Calculated properties

Within GGA-PBE, a 2D sheet of ordered InTe₀.₂₅Se₀.₂₅S₀.₅ is found to have a theoretical band gap of 1.32 eV. Within GGA-PBE, hexagonal Cr₅BSi₃ (P6₃/mcm, #193) is found to have a volume of 11.1 Å³ per atom. Within PBE+D3(BJ), trigonal ordered MoSe₁.₅Te₀.₅ (P3m1, #156) (+1.2% biaxial strain parallel to (0001)) is found to have a lowest optical phonon at the zone centre (negative if imaginary) of 30.65 cm⁻¹. Within B3LYP, tetragonal KC (I4₁/acd, #142) is found to have a theoretical band gap of 4.93 eV. A 2D sheet of CaZnCl₄ was studied in r2SCAN+D3(BJ) (remark: doubtful: it includes the strain energy of another functional's geometry), where its formation energy equals -1.97 eV per atom. Ba3Ti2SnO9 (Cmmm) (+2.25% shear strain between [010] and [100]) was studied in mBJ, where its theoretical smallest direct gap equals 3.169 eV. zinc-blende ZnO was studied in rev-vdW-DF2, where its density equals 5.574 g/cm³, its mean distance to the nearest neighbour equals 1.989 Å, its lattice constant a equals 4.594 Å and its shortest distance from Zn to another atom equals 1.989 Å. Experiment gives it a = 4.47 Å (zinc-blende). Experiment gives ZnO (zincite, P63mc) a density of 5.606 g/cm³. Within PET-OMAD-S (machine-learned potential), rhombohedral RbYS₂ (R3̄m, #166) (-2% biaxial strain parallel to (112̄0)) (remark: without LO-TO splitting) is found to have a highest zone-center phonon frequency of 274 cm⁻¹. Within PET-OMAD-S (machine-learned potential), tetragonal Sn₂CGe (P4̄m2, #115) is found to have a volume of 21.6 Å³ per atom. tetragonal IrCu₂ (I4/mmm, #139) (-1% biaxial strain parallel to (110)) was studied in DFT-LDA, where its density of states within about 0.2 eV of the Fermi level equals 0.869 states/eV per atom, its mean Fermi velocity equals 3.883 10⁵ m/s, its energy relative to the unstrained cell equals 2.256 meV/atom and its mean in-plane stress, positive in tension equals -3.158 GPa. orthorhombic CsGe (Cmcm, #63) was studied in GGA-PBEsol, where its density of states within about 0.2 eV of the Fermi level equals 0.628 states/eV per atom. rhombohedral ordered GaP₀.₂As₀.₈ (R3m, #160) (+1.5% biaxial strain parallel to (0001)) was studied in r2SCAN meta-GGA, where its theoretical smallest direct gap equals 0.889 eV. Experimentally, GaP0.2As0.8 (alloy, F-43m) has a band gap of 1.67 eV (polycrystal, 1e+17 carriers per cm³, 300 K, direct, electroreflectance). Al3In (I4/mmm) was studied in PET-OMat-S (machine-learned potential) (remark: without LO-TO splitting), where its highest zone-center phonon frequency equals 235 cm⁻¹. Within SevenNet-l3i5 (machine-learned potential), cubic tantalum arsenide (Fm3̄m, #225) is found to have an energy relative to the I41md structure of 329.2 meV/atom. NiS (Fm-3m) was studied in GGA-PBEsol, where its bulk modulus equals 158 GPa. As measured, NiS (NiAs type, P63/mmc) has a bulk modulus of 156 GPa (diamond-anvil powder XRD). monoclinic La₅YO₉ (Cm, #8) was studied in GGA-PBEsol, where its mean electron effective mass equals 1.31 electron masses.